Relaxed structures from a DFT study of these cases:
- N on O's site with added F near the interface of amorphous HfO2 on amorphous In2O3
- N on O's site near the interface of amorphous HfO2 on amorphous In2O3

They can include metastable forms and reference structures, such as a clean host or a free molecule. Learned potentials proposed many of the starting structures, and made any amorphous part.

A periodic cell (Hf40In52NO157, charge +5), relaxed in r2SCAN:
250
Lattice="11 0 0 0 11 0 0 0 26.2338" pbc="T T T"
O 10.896 9.516 0.015
Hf 5.404 5.476 0.122
Hf 7.743 8.232 0.223
O 9.524 7.204 0.283
O 5.831 9.514 0.272
O 10.933 4.605 0.49
In 9.821 0.237 0.616
O 1.1 0.86 0.552
In 1.748 5.729 0.635
O 3.811 6.503 0.592
O 7.71 0.899 0.759
O 2.724 3.706 0.967
O 2.783 9.688 1.129
In 5.714 0.38 1.394
In 0.78 2.901 1.381
In 4.335 8.336 1.412
O 3.789 1.309 1.6
O 8.681 9.416 1.708
O 6.583 7.496 1.838
O 9.942 1.969 1.88
O 5.593 4.652 1.917
In 10.693 8.385 1.894
In 7.954 2.795 1.963
O 1.423 7.264 2.138
In 2.13 0.173 2.429
In 4.215 3.129 2.642
O 6.097 2.069 2.683
O 1.093 4.75 2.919
O 8.341 4.622 2.996
O 0.199 10.228 3.11
In 6.643 5.879 3.21
O 1.386 1.954 3.306
In 7.375 9.08 3.305
O 5.571 10.209 3.293
O 4.213 7.547 3.402
In 10.216 5.33 3.511
O 9.974 7.44 3.702
In 2.381 6.458 3.785
In 10.332 1.383 3.895
O 8.294 1.897 4.061
O 3.541 4.519 4.155
O 2.654 10.579 4.515
In 6.36 0.947 4.555
O 7.117 7.437 4.565
O 4.315 1.999 4.707
In 1.642 3.568 4.667
O 10.489 3.415 4.801
In 4.177 9.117 4.788
In 0.793 9.571 5.037
O 7.817 10.303 4.968
O 6.432 4.892 5.121
In 8.29 3.585 5.317
O 2.234 8.045 5.333
O 9.225 5.479 5.611
O 1.39 5.552 5.599
In 9.05 7.519 5.599
O 10.684 0.436 5.728
In 4.805 3.74 5.759
In 3.178 0.857 6.118
O 6.732 2.413 6.205
In 6.122 6.608 6.335
O 5.106 10.848 6.292
O 10.392 8.869 6.51
O 1.912 2.542 6.553
O 4.641 8.094 6.608
In 8.956 10.499 6.65
In 10.786 4.868 6.88
In 2.65 6.722 7.019
O 7.587 7.952 7.112
O 4.497 5.424 7.152
In 0.294 1.485 7.518
O 9.763 3.034 7.453
O 1.897 10.9 7.636
O 4.418 2.754 7.701
In 5.977 1.295 7.777
In 5.753 9.329 7.923
O 1.555 4.984 8.15
O 7.415 10.741 8.125
O 10.088 6.416 8.196
O 7.434 5.08 8.352
O 10.103 10.955 8.475
O 1.701 7.64 8.626
In 0.331 9.17 8.587
In 2.703 3.424 8.679
In 5.596 4.387 8.851
In 8.217 7.046 8.902
O 4.686 10.977 9.072
In 8.638 3.452 9.171
O 6.149 7.757 9.312
O 1.308 2.058 9.438
O 6.621 2.476 9.463
In 2.614 0.279 9.642
In 0.592 6.021 9.668
O 9.402 8.637 9.831
In 8.584 10.754 10.007
O 4.021 4.37 10.069
O 10.19 4.451 10.174
O 1.348 9.867 10.436
O 9.178 1.903 10.662
In 5.528 1.052 10.834
O 6.622 10.184 10.927
In 0.194 2.884 11.101
O 7.875 6.588 11.219
In 5.536 8.357 11.163
O 3.522 1.32 11.264
O 7.374 4.521 11.268
O 3.714 7.316 11.314
O 0.533 7.114 11.448
O 1.655 4.622 11.459
In 3.64 5.314 11.91
N 7.794 5.529 11.877
In 9.779 8.289 11.886
In 2.046 8.553 11.873
O 9.032 10.291 12.042
In 8.193 2.626 12.431
O 6.626 1.317 12.529
O 0.826 1.76 12.778
In 0.418 5.548 12.945
In 2.963 2.329 13.049
O 9.978 3.981 13.018
O 4.491 3.756 13.052
O 5.916 8.658 13.159
In 7.16 10.355 13.212
O 0.293 9.102 13.289
O 9.649 6.947 13.472
O 3.212 9.125 13.466
In 10.327 10.943 13.552
O 9.249 1.678 14.021
O 4.005 6.103 14.124
O 7.263 3.554 14.185
O 1.566 4.004 14.187
In 8.582 5.304 14.188
O 3.647 1.07 14.543
O 8.878 9.492 14.618
Hf 0.098 2.712 14.651
O 6.684 6.018 14.696
Hf 4.556 8.141 14.72
Hf 5.352 4.362 14.847
O 0.791 6.456 14.814
In 2.276 10.475 14.757
O 6.909 0.376 15.123
O 0.54 0.616 15.151
Hf 10.527 8.114 15.168
O 9.596 3.799 15.633
Hf 2.461 5.566 15.581
Hf 7.909 2.173 15.675
O 1.272 8.907 15.702
O 6.244 8.499 15.78
O 3.567 3.868 15.876
O 3.91 9.792 15.997
Hf 4.904 0.646 16.191
O 5.894 2.638 16.215
O 9.063 6.448 16.154
O 3.392 7.247 16.311
Hf 8.082 10.059 16.496
O 9.162 0.839 16.569
O 0.812 2.552 16.605
Hf 7.018 6.872 16.597
O 5.61 5.351 16.802
O 10.023 9.28 16.886
Hf 0.11 0.816 17.438
Hf 9.322 4.754 17.426
O 1.798 5.098 17.398
Hf 2.277 8.55 17.428
O 8.027 3.21 17.517
O 6.267 10.764 17.457
O 3.611 1.171 17.575
Hf 2.554 3.14 17.668
O 7.81 8.377 17.767
O 1.484 10.409 17.909
Hf 6.217 3.978 18.069
O 0.675 7.492 18.105
O 7.632 5.614 18.304
O 4.388 3.393 18.551
O 10.63 4.485 18.808
O 8.5 10.383 18.785
O 1.496 1.704 18.92
Hf 9.948 8.632 18.873
O 10.08 1.586 19.035
Hf 6.568 9.693 19.125
O 3.197 9.06 19.198
Hf 2.926 0.161 19.401
Hf 1.232 5.851 19.407
O 5.837 7.839 19.375
O 2.131 3.905 19.638
O 3.163 6.302 19.588
O 9.035 7.213 19.901
O 4.97 10.748 19.885
O 6.082 4.496 20.105
Hf 0.238 2.944 20.165
Hf 7.113 6.427 20.302
O 10.496 9.928 20.277
Hf 8.937 0.604 20.424
Hf 4.072 3.656 20.53
O 7.195 1.798 20.566
O 0.485 7.447 20.634
Hf 4.036 7.689 20.56
O 3.642 1.694 20.793
O 7.195 10.226 21.037
O 0.303 4.922 21.194
O 1.929 10.735 21.194
O 9.574 2.49 21.338
O 8.44 5.122 21.272
Hf 5.628 0.77 21.544
O 5.476 6.707 21.606
Hf 7.468 3.471 21.822
Hf 0.85 9.1 21.764
Hf 9.89 6.53 21.855
O 1.079 2.46 21.994
O 3.197 4.737 21.968
O 7.815 7.577 22.006
O 5.369 2.843 22.141
O 2.768 8.023 22.082
O 9.311 0.127 22.368
O 10.012 8.525 22.652
O 4.253 10.884 22.705
Hf 2.475 1.048 22.815
Hf 8.05 9.562 22.885
Hf 1.311 4.436 23.043
O 6.49 4.77 23.191
Hf 10.229 1.766 23.292
O 0.57 6.432 23.259
O 6.766 0.307 23.475
O 8.21 2.745 23.494
Hf 6.6 6.767 23.477
Hf 4.452 4.366 23.559
O 6.202 8.795 23.693
O 0.811 0.561 23.802
O 2.974 2.816 23.79
O 1.173 9.006 23.84
O 9.089 6.294 23.912
O 10.755 3.639 24.035
Hf 2.649 7.295 24.059
O 4.668 6.348 24.174
O 2.515 5.228 24.486
Hf 5.041 10.292 24.523
Hf 10.474 7.872 24.698
O 3.147 0.414 24.838
O 8.614 9.063 24.809
O 3.548 8.893 24.943
O 9.343 1.092 25.013
Hf 7.423 1.765 25.081
In 9.399 4.74 25.327
O 4.972 3.788 25.435
O 5.486 1.106 25.57
O 6.897 6.581 25.568
O 1.28 7.361 25.622
Hf 1.795 10.086 25.556
In 3.513 2.218 25.853
O 7.863 3.556 26.144

A periodic cell (Hf40In52NO157, charge +5), relaxed in HSE06:
250
Lattice="11 0 0 0 11 0 0 0 26.2338" pbc="T T T"
O 10.892 9.518 0.036
Hf 5.361 5.506 0.118
O 9.512 7.226 0.32
Hf 7.744 8.224 0.251
O 5.789 9.524 0.294
O 10.932 4.569 0.472
In 9.812 0.232 0.618
O 1.088 0.873 0.558
O 3.764 6.521 0.593
In 1.71 5.718 0.676
O 7.706 0.884 0.757
O 2.71 3.701 0.972
O 2.745 9.71 1.128
In 5.705 0.396 1.398
In 0.771 2.891 1.388
In 4.281 8.356 1.385
O 3.785 1.326 1.609
O 8.675 9.428 1.73
O 6.578 7.507 1.843
O 9.943 1.941 1.894
O 5.57 4.688 1.918
In 10.687 8.397 1.916
In 7.968 2.775 1.953
O 1.394 7.249 2.158
In 2.115 0.187 2.429
In 4.219 3.151 2.639
O 6.102 2.088 2.667
O 1.065 4.742 2.911
O 8.341 4.602 3.021
O 0.22 10.209 3.143
In 6.67 5.894 3.183
O 1.368 1.955 3.317
In 7.371 9.114 3.317
O 5.589 10.25 3.308
O 4.167 7.611 3.373
In 10.217 5.333 3.532
O 9.962 7.416 3.697
In 2.376 6.479 3.792
In 10.328 1.396 3.918
O 8.294 1.901 4.048
O 3.507 4.552 4.144
O 7.136 7.455 4.538
O 2.666 10.595 4.52
In 6.365 0.976 4.551
O 4.317 2.068 4.684
In 1.625 3.584 4.66
O 10.473 3.421 4.812
In 4.179 9.148 4.764
O 7.833 10.322 4.978
O 6.403 4.95 5.098
In 0.818 9.591 5.068
In 8.255 3.629 5.236
O 2.246 8.045 5.352
O 9.216 5.479 5.628
O 1.346 5.559 5.592
In 9.056 7.518 5.586
O 10.694 0.444 5.739
In 4.792 3.799 5.738
In 3.204 0.899 6.087
O 6.743 2.474 6.171
In 6.1 6.675 6.288
O 5.139 10.952 6.265
O 1.93 2.562 6.537
O 10.396 8.867 6.501
O 4.705 8.203 6.569
In 8.981 10.5 6.649
In 10.764 4.855 6.896
In 2.596 6.703 7.015
O 4.484 5.5 7.119
O 7.609 7.923 7.1
In 0.332 1.474 7.529
O 9.839 3.02 7.521
O 1.947 10.951 7.606
In 6.009 1.339 7.733
O 4.455 2.828 7.678
In 5.79 9.377 7.92
O 1.549 4.983 8.149
O 7.446 10.77 8.11
O 10.085 6.393 8.23
O 7.453 5.064 8.412
O 10.132 10.927 8.484
In 2.717 3.437 8.647
O 1.672 7.625 8.616
In 0.301 9.134 8.624
In 5.605 4.399 8.833
In 8.214 7.038 8.897
O 4.72 0.001 9.019
In 8.662 3.442 9.186
O 6.167 7.794 9.296
O 1.365 2.062 9.439
O 6.638 2.474 9.435
In 2.653 0.268 9.605
In 0.591 5.998 9.688
O 9.401 8.628 9.853
O 4.028 4.386 10.038
In 8.605 10.742 10.018
O 10.206 4.428 10.2
O 1.411 9.849 10.4
O 9.196 1.89 10.668
In 5.576 1.044 10.775
O 6.631 10.18 10.89
In 0.236 2.883 11.091
In 5.543 8.351 11.144
O 3.584 1.269 11.226
O 7.857 6.561 11.227
O 7.38 4.507 11.29
O 3.729 7.314 11.335
O 1.652 4.672 11.449
O 0.526 7.126 11.448
In 3.634 5.306 11.885
N 7.799 5.51 11.877
In 9.774 8.281 11.91
In 2.041 8.547 11.864
O 9.004 10.269 12.073
In 8.216 2.606 12.43
O 6.639 1.315 12.488
O 0.929 1.849 12.767
In 3.04 2.256 12.997
O 4.465 3.758 13.038
O 9.986 3.981 13.034
In 0.42 5.556 12.955
O 5.882 8.688 13.131
In 7.115 10.365 13.19
O 0.269 9.1 13.294
O 9.65 6.922 13.477
O 3.176 9.118 13.464
In 10.236 10.87 13.669
O 9.272 1.673 14.011
O 4.024 6.092 14.14
O 7.267 3.519 14.177
O 1.536 4.078 14.223
In 8.592 5.271 14.187
O 3.667 1.042 14.531
Hf 0.129 2.719 14.622
O 8.868 9.447 14.645
O 6.709 5.973 14.688
Hf 4.529 8.133 14.71
In 2.271 10.47 14.748
Hf 5.353 4.35 14.839
O 0.815 6.494 14.806
O 6.922 0.358 15.113
O 0.555 0.624 15.117
Hf 10.526 8.081 15.187
O 9.593 3.765 15.64
Hf 2.462 5.559 15.574
Hf 7.921 2.161 15.672
O 6.216 8.456 15.747
O 1.242 8.944 15.72
O 3.575 3.862 15.875
O 3.893 9.79 15.997
Hf 4.905 0.633 16.196
O 5.903 2.621 16.209
O 9.064 6.416 16.158
O 3.37 7.261 16.297
Hf 8.079 10.036 16.513
O 9.178 0.808 16.559
O 0.834 2.544 16.588
Hf 7.015 6.851 16.578
O 5.611 5.335 16.787
O 9.987 9.202 16.914
Hf 0.12 0.835 17.442
Hf 9.315 4.731 17.424
O 1.81 5.091 17.397
Hf 2.278 8.567 17.42
O 8.018 3.191 17.516
O 6.272 10.753 17.453
O 3.604 1.155 17.568
Hf 2.562 3.139 17.66
O 7.735 8.368 17.762
O 1.456 10.408 17.942
Hf 6.215 3.968 18.061
O 0.694 7.487 18.107
O 7.623 5.598 18.298
O 4.394 3.369 18.554
O 10.634 4.478 18.797
O 8.505 10.353 18.797
O 1.501 1.71 18.916
Hf 9.979 8.616 18.913
O 10.086 1.577 19.037
Hf 6.566 9.683 19.129
O 3.202 9.064 19.195
Hf 2.923 0.158 19.41
Hf 1.238 5.845 19.393
O 5.826 7.846 19.428
O 2.139 3.904 19.631
O 3.155 6.314 19.597
O 9.005 7.222 19.911
O 4.974 10.752 19.889
O 6.077 4.489 20.099
Hf 0.242 2.943 20.162
Hf 7.1 6.42 20.315
O 10.496 9.933 20.305
Hf 8.943 0.588 20.432
Hf 4.076 3.642 20.527
O 7.204 1.791 20.589
O 0.445 7.462 20.614
Hf 4.024 7.692 20.576
O 3.64 1.683 20.804
O 7.196 10.223 21.044
O 0.303 4.919 21.178
O 1.934 10.72 21.206
O 9.59 2.464 21.34
O 8.433 5.117 21.279
Hf 5.635 0.76 21.547
O 5.458 6.696 21.623
Hf 7.458 3.47 21.837
Hf 0.841 9.092 21.786
Hf 9.882 6.527 21.862
O 1.088 2.456 21.989
O 3.2 4.719 21.957
O 7.805 7.557 22.034
O 5.37 2.841 22.136
O 2.744 8.022 22.093
O 9.303 0.115 22.378
O 9.999 8.509 22.666
O 4.258 10.892 22.716
Hf 2.489 1.054 22.809
Hf 8.04 9.553 22.898
Hf 1.314 4.434 23.02
O 6.48 4.77 23.198
O 0.583 6.433 23.226
Hf 10.235 1.749 23.288
O 6.764 0.297 23.49
O 8.217 2.738 23.498
Hf 6.567 6.771 23.49
Hf 4.439 4.367 23.561
O 6.184 8.799 23.695
O 0.825 0.548 23.796
O 2.984 2.812 23.793
O 9.126 6.268 23.944
O 1.145 8.988 23.87
O 10.766 3.621 24.015
Hf 2.614 7.29 24.077
O 4.654 6.347 24.198
O 2.521 5.222 24.448
Hf 5.027 10.293 24.537
Hf 10.454 7.855 24.717
O 3.151 0.433 24.847
O 8.596 9.04 24.817
O 9.351 1.079 25.014
O 3.513 8.907 24.951
Hf 7.431 1.744 25.082
In 9.416 4.682 25.301
O 4.96 3.806 25.444
Hf 1.773 10.125 25.546
O 5.488 1.111 25.577
O 6.875 6.589 25.577
O 1.239 7.297 25.624
In 3.522 2.232 25.859
O 7.896 3.523 26.148

A periodic cell (FHf40In52NO157, charge +4), relaxed in r2SCAN:
251
Lattice="11 0 0 0 11 0 0 0 26.2338" pbc="T T T"
O 10.913 9.534 0.036
Hf 5.365 5.518 0.138
O 9.531 7.247 0.322
Hf 7.751 8.264 0.262
O 5.853 9.527 0.276
O 10.961 4.603 0.376
In 9.822 0.261 0.616
O 1.113 0.882 0.551
O 3.784 6.57 0.637
O 7.725 0.933 0.737
In 1.7 5.77 0.76
O 2.736 3.748 0.975
O 2.799 9.713 1.16
In 0.772 2.939 1.348
In 5.752 0.411 1.4
In 4.38 8.396 1.467
O 3.813 1.338 1.591
O 8.697 9.499 1.707
O 9.938 2.015 1.853
O 6.659 7.559 1.939
In 7.969 2.863 1.961
O 5.602 4.745 1.951
In 10.652 8.457 1.969
O 1.366 7.329 2.238
In 2.162 0.22 2.454
In 4.231 3.181 2.631
O 6.125 2.127 2.65
O 0.985 4.789 2.836
O 8.31 4.663 3.096
O 0.224 10.274 3.136
O 1.377 2.013 3.269
In 6.606 5.964 3.318
O 5.654 10.228 3.252
O 4.253 7.623 3.447
In 7.472 9.065 3.372
In 10.193 5.458 3.626
O 9.738 7.534 3.729
In 2.425 6.543 3.822
In 10.351 1.449 3.87
O 8.31 1.895 4.051
O 3.491 4.611 4.1
In 6.366 0.967 4.528
O 2.71 10.636 4.507
O 4.3 2.09 4.593
In 1.611 3.655 4.595
O 10.446 3.492 4.816
O 7.031 7.52 4.777
In 4.271 9.201 4.854
O 7.855 10.302 4.997
In 0.854 9.665 5.082
O 6.384 4.952 5.183
In 8.247 3.643 5.258
O 2.274 8.117 5.362
O 1.229 5.648 5.5
O 10.785 0.534 5.691
O 9.156 5.529 5.711
In 4.763 3.768 5.752
In 8.938 7.566 5.772
In 3.233 0.977 6.1
O 6.717 2.475 6.134
O 5.178 10.901 6.151
O 1.856 2.66 6.45
In 5.985 6.541 6.526
O 10.34 8.937 6.478
In 9.058 10.705 6.577
O 4.704 8.202 6.691
In 10.774 4.811 6.886
O 4.235 5.402 7.016
In 2.556 6.738 6.989
In 0.375 1.584 7.536
O 4.264 2.479 7.469
O 9.744 3.017 7.514
O 7.398 7.775 7.543
O 1.919 10.957 7.529
In 6.03 1.427 7.757
In 5.903 9.453 7.882
O 7.516 10.908 7.993
O 1.575 5.018 8.106
O 10.216 6.431 8.152
O 10.193 0.029 8.41
In 2.901 3.572 8.528
In 0.309 9.187 8.535
O 1.69 7.698 8.599
O 7.345 4.984 8.706
O 4.664 10.966 8.869
In 8.462 6.801 9.091
O 4.384 7.255 9.144
In 8.715 3.373 9.33
O 1.485 2.172 9.406
In 2.622 0.318 9.515
O 6.615 2.192 9.631
In 0.721 6.036 9.699
O 9.558 8.691 9.732
In 8.702 10.684 9.923
In 6 4.222 10.109
O 10.316 4.446 10.106
O 6.644 9.613 10.097
O 4.007 4.225 10.173
N 4.237 7.603 10.294
O 1.304 9.969 10.357
In 5.578 0.472 10.704
O 9.322 1.714 10.663
O 3.182 7.193 10.91
In 0.281 2.908 11.116
O 7.99 6.904 11.182
O 3.632 0.89 11.276
In 6.247 7.979 11.312
O 7.62 4.046 11.404
O 1.605 4.722 11.476
O 0.474 7.141 11.465
F 5.541 5.919 11.611
In 9.633 8.164 11.839
In 1.771 8.755 11.91
In 3.54 5.126 12.073
O 8.784 10.115 12.075
O 6.597 0.82 12.409
In 8.076 2.268 12.355
O 1.011 1.785 12.753
In 3.132 2.002 12.932
O 10.038 3.894 12.96
In 8.171 5.26 13.048
In 0.327 5.561 13.012
O 5.617 8.844 12.996
O 4.487 3.554 13.087
O 0.135 9.042 13.306
O 9.542 6.81 13.481
O 3.027 9.065 13.468
In 7.112 10.131 13.557
In 10.166 10.808 13.624
O 9.259 1.602 13.972
O 3.897 6.093 14.003
O 7.221 3.331 14.123
O 1.524 4.088 14.229
O 6.745 5.848 14.444
O 3.701 0.948 14.593
Hf 0.135 2.7 14.573
Hf 4.406 8.097 14.67
O 8.826 9.401 14.745
Hf 5.428 4.215 14.818
O 0.812 6.5 14.837
In 2.223 10.453 14.834
O 0.494 0.578 15.104
O 6.952 0.373 15.232
Hf 10.463 7.98 15.254
O 6.21 8.373 15.44
Hf 2.448 5.494 15.557
Hf 7.994 2.208 15.693
O 9.658 3.62 15.694
O 1.199 8.899 15.768
O 3.605 3.836 15.878
O 3.875 9.732 16.052
Hf 4.94 0.63 16.249
O 5.926 2.614 16.243
O 9.167 6.497 16.227
O 3.391 7.194 16.275
Hf 7.117 6.837 16.361
O 0.951 2.49 16.541
O 9.227 0.81 16.609
O 5.706 5.348 16.639
Hf 8.124 10.074 16.644
O 9.958 9.105 17.003
Hf 9.361 4.757 17.341
Hf 0.167 0.854 17.44
O 1.819 5.066 17.398
Hf 2.35 8.553 17.409
O 8.032 3.22 17.54
O 6.27 10.774 17.525
O 3.638 1.148 17.617
O 7.453 8.375 17.637
Hf 2.599 3.126 17.666
Hf 6.254 4.035 18.032
O 1.46 10.379 17.96
O 0.789 7.461 18.127
O 7.628 5.65 18.238
O 4.427 3.435 18.537
O 10.642 4.486 18.772
O 8.531 10.265 18.829
O 1.513 1.7 18.931
O 10.094 1.572 19.032
Hf 10.176 8.618 19.005
O 3.213 9.03 19.226
Hf 6.556 9.651 19.163
Hf 2.94 0.141 19.435
Hf 1.271 5.827 19.391
O 5.811 7.851 19.521
O 2.153 3.892 19.634
O 3.203 6.26 19.626
O 9.028 7.282 19.868
O 4.971 10.739 19.917
Hf 0.244 2.954 20.148
O 6.129 4.51 20.087
Hf 7.136 6.431 20.274
Hf 8.947 0.593 20.429
O 10.561 10 20.372
Hf 4.107 3.671 20.519
O 7.216 1.804 20.576
O 0.47 7.522 20.614
Hf 4.04 7.649 20.63
O 3.668 1.707 20.79
O 7.205 10.242 21.056
O 0.324 4.963 21.166
O 1.987 10.723 21.231
O 9.589 2.498 21.324
O 8.464 5.152 21.28
Hf 5.648 0.782 21.549
O 5.488 6.639 21.655
Hf 7.487 3.49 21.82
Hf 0.886 9.127 21.849
Hf 9.89 6.571 21.875
O 1.101 2.479 21.976
O 3.214 4.729 21.955
O 7.827 7.594 22.005
O 5.395 2.872 22.13
O 2.76 8.009 22.142
O 9.291 0.154 22.379
O 10.021 8.552 22.689
O 4.274 10.913 22.724
Hf 2.501 1.079 22.823
Hf 8.05 9.576 22.904
Hf 1.326 4.465 23.018
O 6.526 4.768 23.234
Hf 10.246 1.776 23.275
O 0.546 6.446 23.263
O 6.783 0.317 23.49
O 8.231 2.761 23.487
Hf 6.635 6.768 23.497
Hf 4.468 4.396 23.559
O 6.204 8.803 23.687
O 0.821 0.551 23.757
O 3 2.834 23.797
O 9.056 6.324 23.925
O 1.183 9.003 23.909
O 10.758 3.657 23.978
Hf 2.662 7.305 24.133
O 4.695 6.364 24.221
O 2.544 5.244 24.44
Hf 5.053 10.306 24.537
O 3.149 0.438 24.847
Hf 10.474 7.893 24.751
O 8.612 9.084 24.835
O 9.371 1.123 25.008
O 3.564 8.917 24.978
Hf 7.436 1.78 25.079
In 9.396 4.724 25.273
O 4.973 3.819 25.448
O 5.497 1.123 25.567
O 6.878 6.621 25.622
Hf 1.816 10.117 25.605
O 1.273 7.331 25.663
In 3.529 2.246 25.863
O 7.871 3.576 26.137

A periodic cell (FHf40In52NO157), relaxed in r2SCAN:
251
Lattice="11 0 0 0 11 0 0 0 26.2338" pbc="T T T"
O 10.888 9.488 0.018
O 9.527 7.139 0.239
Hf 7.718 8.17 0.194
O 5.865 9.475 0.227
Hf 5.577 5.488 0.335
O 0.017 4.586 0.409
O 3.909 6.481 0.549
In 9.851 0.24 0.603
O 1.081 0.812 0.577
In 1.825 5.72 0.551
O 7.742 0.879 0.733
O 2.73 3.685 0.997
O 2.824 9.639 1.129
In 5.739 0.338 1.373
In 0.777 2.918 1.433
In 4.389 8.303 1.482
O 3.78 1.256 1.582
O 6.52 7.23 1.686
O 8.671 9.325 1.665
O 9.921 1.982 1.871
In 10.697 8.303 1.914
In 7.935 2.838 2.037
O 5.565 4.603 2.106
O 1.47 7.207 2.1
In 2.133 0.116 2.454
O 6.094 2.004 2.633
In 4.178 3.046 2.695
O 1 4.707 2.921
O 8.242 4.688 3.032
O 0.199 10.15 3.081
O 5.613 10.08 3.147
O 1.379 1.911 3.297
In 7.468 9.059 3.31
O 4.25 7.425 3.425
In 6.482 5.887 3.476
In 10.139 5.292 3.636
O 9.947 7.411 3.737
In 2.344 6.379 3.793
In 10.287 1.353 3.882
O 8.246 1.913 4.058
O 3.485 4.45 4.191
In 6.329 0.862 4.524
O 2.68 10.47 4.475
O 4.327 1.917 4.616
O 7.101 7.517 4.559
O 10.409 3.342 4.747
In 1.55 3.552 4.683
In 4.226 8.948 4.892
O 7.873 10.344 4.895
In 0.793 9.53 5.058
O 2.227 7.971 5.299
O 6.407 4.9 5.41
In 8.289 3.482 5.502
O 1.233 5.525 5.579
O 10.683 0.397 5.672
O 9.214 5.404 5.685
In 8.913 7.431 5.688
In 4.795 3.607 5.808
In 3.185 0.783 6.089
O 5.101 10.587 6.119
O 6.682 2.268 6.195
O 1.812 2.5 6.466
O 10.335 8.809 6.459
In 8.961 10.475 6.619
O 4.606 7.789 6.672
In 2.598 6.632 7.003
In 10.722 4.855 7.051
O 4.146 5.068 7.237
In 6.007 6.185 7.165
O 7.565 7.726 7.254
O 4.201 2.2 7.428
O 9.606 2.983 7.394
In 0.287 1.471 7.51
O 1.842 10.799 7.5
In 5.96 1.169 7.794
In 5.768 9.141 7.904
O 7.385 10.613 8.038
O 1.536 4.953 8.152
O 10.041 6.402 8.317
In 2.872 3.451 8.445
O 10.077 10.974 8.375
O 7.242 4.916 8.545
O 1.654 7.609 8.566
In 0.257 9.11 8.568
O 4.634 10.745 8.923
O 5.941 7.434 9.142
In 8.209 6.951 9.204
O 1.434 2.029 9.338
In 8.665 3.321 9.306
In 2.587 0.197 9.5
O 6.59 2.093 9.578
In 0.646 6.003 9.727
O 9.476 8.728 9.746
O 10.412 4.238 9.887
In 8.599 10.658 9.985
O 3.952 3.832 10.145
In 5.968 4.164 10.083
O 1.244 9.9 10.36
O 9.311 1.648 10.628
O 6.662 9.767 10.69
In 5.51 0.514 10.761
In 0.297 2.836 11.072
O 7.763 3.988 11.224
O 3.452 7.412 11.244
In 5.588 7.923 11.172
O 3.546 0.824 11.295
O 8.127 6.865 11.328
O 1.586 4.693 11.442
N 5.551 5.798 11.411
O 0.447 7.13 11.455
In 3.531 5.297 11.757
In 9.648 8.195 11.87
In 1.936 8.645 11.868
O 8.899 10.202 12.137
In 8.086 2.283 12.319
O 6.508 0.964 12.485
F 6.149 5.528 12.745
O 1.027 1.843 12.77
In 3.152 2.109 12.87
O 10.081 3.959 12.894
In 8.316 5.341 12.947
In 0.422 5.588 13.016
O 4.319 3.739 13.124
O 5.776 8.604 13.167
O 0.229 9.09 13.283
In 7.108 10.141 13.34
O 3.112 9.119 13.537
O 9.689 6.859 13.591
In 10.214 10.838 13.649
O 9.283 1.665 13.942
O 7.167 3.381 13.999
O 1.494 4.165 14.324
O 4.17 6.133 14.305
O 3.684 1.045 14.566
Hf 0.141 2.747 14.578
Hf 5.435 4.398 14.747
O 1.023 6.653 14.73
O 7.25 5.762 14.808
Hf 4.478 8.166 14.765
O 8.86 9.403 14.773
In 2.245 10.503 14.784
O 0.514 0.628 15.115
O 6.94 0.406 15.152
Hf 10.549 8.001 15.187
Hf 7.95 2.323 15.59
O 9.649 3.722 15.621
Hf 2.541 5.576 15.581
O 6.216 8.409 15.753
O 1.209 8.978 15.776
O 3.617 3.879 15.922
O 3.883 9.844 16.075
Hf 4.934 0.702 16.18
O 5.926 2.706 16.205
O 9.416 6.663 16.422
O 3.362 7.297 16.392
Hf 7.212 6.88 16.46
O 9.16 0.974 16.551
O 0.889 2.514 16.575
Hf 8.131 10.213 16.567
O 5.663 5.468 16.692
O 10.144 9.678 17.049
Hf 9.411 4.795 17.295
Hf 0.099 0.793 17.407
O 1.783 5.133 17.394
Hf 2.296 8.631 17.427
O 8.022 3.307 17.471
O 6.235 10.749 17.455
O 3.691 1.253 17.616
Hf 2.573 3.174 17.635
O 7.918 8.465 17.745
O 1.603 10.519 17.902
Hf 6.22 4.086 17.967
O 0.691 7.579 18.147
O 7.661 5.684 18.237
O 4.4 3.512 18.553
O 10.63 4.502 18.785
Hf 9.949 8.672 18.819
O 8.424 10.509 18.825
O 1.516 1.749 18.943
O 10.105 1.596 19.044
Hf 6.559 9.743 19.134
O 3.222 9.115 19.231
Hf 2.952 0.235 19.387
Hf 1.228 5.883 19.377
O 5.868 7.888 19.365
O 2.139 3.954 19.647
O 3.168 6.32 19.595
O 9.074 7.23 19.907
O 4.991 10.823 19.9
Hf 0.256 2.98 20.133
O 6.144 4.524 20.071
Hf 7.164 6.447 20.214
O 10.488 9.944 20.257
Hf 8.945 0.659 20.436
Hf 4.099 3.731 20.523
Hf 4.053 7.719 20.526
O 7.213 1.842 20.61
O 0.526 7.47 20.659
O 3.669 1.768 20.799
O 7.18 10.271 21.074
O 0.299 4.96 21.188
O 1.934 10.8 21.202
O 9.593 2.537 21.339
O 8.443 5.173 21.291
O 5.506 6.697 21.517
Hf 5.637 0.83 21.556
Hf 0.862 9.146 21.738
Hf 7.462 3.531 21.832
Hf 9.91 6.571 21.837
O 1.101 2.517 21.997
O 3.204 4.764 21.998
O 7.82 7.63 21.995
O 2.801 8.102 22.048
O 5.383 2.9 22.154
O 9.329 0.163 22.378
O 10.029 8.564 22.644
O 4.263 10.953 22.724
Hf 2.473 1.093 22.828
Hf 8.06 9.591 22.879
Hf 1.321 4.479 23.029
O 6.479 4.81 23.21
O 0.652 6.49 23.228
Hf 10.238 1.828 23.284
Hf 6.521 6.824 23.387
O 6.79 0.349 23.516
O 8.209 2.789 23.504
Hf 4.456 4.421 23.621
O 6.183 8.853 23.641
O 0.809 0.631 23.802
O 3.01 2.842 23.825
O 1.178 9.067 23.82
O 9.201 6.314 23.886
O 10.749 3.7 24.007
O 4.586 6.455 23.974
Hf 2.651 7.334 24.002
O 2.509 5.254 24.522
Hf 5.043 10.32 24.527
Hf 10.493 7.896 24.68
O 8.604 9.046 24.803
O 3.137 0.429 24.869
O 3.555 8.925 24.899
O 9.373 1.151 25.018
Hf 7.446 1.796 25.101
In 9.412 4.808 25.359
O 6.897 6.569 25.44
O 4.989 3.898 25.514
O 5.494 1.146 25.58
O 1.316 7.421 25.611
Hf 1.816 10.061 25.59
In 3.549 2.243 25.877
O 7.851 3.617 26.188
